- Rb2Na2IrO4 in P2_1/c: DFT (r2SCAN) (remark: without LO-TO splitting) highest zone-center phonon 714 cm-1
- BiGeSbO6 in P-31c: DFT (r2SCAN) (remark: without LO-TO splitting) highest zone-center phonon 702 cm-1
- Ca3Ce2ZrN6 in C2/m: DFT (r2SCAN) (remark: without LO-TO splitting) highest zone-center phonon 548 cm-1
- monoclinic NaN3: DFT (r2SCAN) (remark: without LO-TO splitting) highest zone-center phonon 2189 cm-1
- SrZn2As2 in P-3m1: DFT (r2SCAN) (remark: without LO-TO splitting) highest zone-center phonon 194 cm-1
- AgAsO3 in R-3: DFT (r2SCAN) (remark: without LO-TO splitting) highest zone-center phonon 725 cm-1
- VBr2·2H2O in C2/m: r²SCAN+U+rVV10 (remark: has imaginary modes; without LO-TO splitting) highest zone-center phonon 3617 cm-1
- NaPb2IO6 in P2_1/c: DFT (r2SCAN) (remark: without LO-TO splitting) highest zone-center phonon 705 cm-1
- ZnFe2F6 in P42/mnm: r²SCAN+U (remark: without LO-TO splitting) highest zone-center phonon 510 cm-1
- Rb2CeO3 in C2/m: DFT (r2SCAN) (remark: without LO-TO splitting) highest zone-center phonon 515 cm-1
- NaHSO4·H2O in Cc: DFT (r2SCAN) (remark: without LO-TO splitting) highest zone-center phonon 3610 cm-1
- MgTiN2 in I4_1/amd: DFT (r2SCAN) (remark: has imaginary modes; without LO-TO splitting) highest zone-center phonon 605 cm-1